r2SCAN+rVV10 predicts that a 2-atom Ta cluster on bare rutile TiO2(110) (lowest flat-lying form) (remark: depends on the slab's thickness) has a d_min(Ta-Ta) in the cluster of 3.03 Å, a shortest adsorbate–O(surface) distance of 1.93 Å, a Q_Bader of the cluster of 3.14 e, a net Hirshfeld spin moment of the cluster of 0.0 μ_B and an E_adh, frozen free-cluster reference (positive = bound) of 10.78 eV.